{"compound": "Sr2LaCoO5", "space_group": "Pna21", "method": "HSE06", "formation energy per atom [eV atom⁻¹]": -2.6}